r²SCAN predicts that AlCu in No. 221 has a calculated bandgap of 0.00 eV. Experimentally, AlCu (C2/m) has a band gap of 0 eV (metallic, no gap).
HSE06 predicts that C12H11BrN2O in No. 2 has a calculated bandgap of 2.92 eV.